Calculated properties

Calculations on trigonal VInKCl6 in P-31c with r2SCAN+U+rVV10 yield a ΔE to next VB (same spin) of 0.00 eV.
With r2SCAN+rVV10, we obtain for monoclinic IrRhCl6 in C2 a NN Ir–Cl separation of 2.35 angstrom and a NN Rh–Cl separation of 2.35 angstrom.
Calculations on hexagonal NiTi3Zr3Sb2 in P-62m with r²SCAN yield a magnetic moment of 0.00 μB per atom.
Calculations on LaTiBi3 in Pbcm with r2SCAN+rVV10 yield a La 5d electron count per atom (filled states) of 2.1, a La 4f electron count per atom (filled states) of 0.2, a DOS-weighted average of E − EF over occupied La 4f states of -1.50 eV, a Ti 3d electron count per atom (filled states) of 2.9, a DOS-weighted average of E − EF over occupied Ti 3d states of -1.50 eV and a Bi 6s electron count per atom (filled states) of 1.7.
Calculations on orthorhombic SnInNi2 in Pmm2 with r²SCAN yield a nickel 3d density of states at the Fermi energy per eV per nickel atom of 0.69, an indium 5s density of states at the Fermi energy per eV per indium atom of 0.028, an indium 5p density of states at the Fermi energy per eV per indium atom of 0.28, a tin 5s density of states at the Fermi energy per eV per tin atom of 0.041 and a tin 5p density of states at the Fermi energy per eV per tin atom of 0.29.
With r²SCAN, we obtain for tetragonal FeCr8 in I4/mmm a relative change in magnetic moment per unit volumetric strain, (dM/M)/(dV/V) of 1.71 and a B of 116 GPa.
Calculations on triclinic Hg2LiBr5 in P1 with r2SCAN+rVV10 yield a hole effective mass at 15° from [011] of 1.6 m0, a hole effective mass at 7° from [1−10] of 3.9 m0 and a hole effective mass at 12° from [11−1] of 6.7 m0.
Calculations on MgCr2Ge4O12 in C2 with r2SCAN+U yield an energy above the ground-state hull of 59 meV/atom and a density ρ of 4.53 g/cm³.